With r2SCAN, we obtain for NiMoF6 [R-3] (-1.2% uniaxial strain along [0001]) a net spin moment of 0.0 Bohr magnetons per atom. Calculations on MoPd3Si2 [P4/mmm] with SevenNet-l3i5 (machine-learned potential) yield a lowest zone-center optical phonon frequency (negative if imaginary) of -47.08 cm⁻¹. With LDA, we obtain for Ir2Ni2Ru3 [R-3m] a DOS near EF (about ±0.2 eV) of 1.291 states/eV per atom. Calculations on NbMnRuGa [F-43m] (-4.5% biaxial strain in the (001) plane) with LDA yield a net spin moment of 0.1 Bohr magnetons per atom. Calculations on B4GaMg [P6/mmm] with PBEsol yield a mean atomic volume of 9 Å3/atom. With r2SCAN, we obtain for GeSc2Se4 [P-1] an electron band mass of 0.66 m_e. With SevenNet-l3i5 (machine-learned potential), we obtain for O5Rb4W [I4] a lowest zone-center optical phonon frequency (negative if imaginary) of -55.04 cm⁻¹. Calculations on Ag12AuIn3 [Im-3m] with r2SCAN yield a ΔHf of 0.0 eV per atom.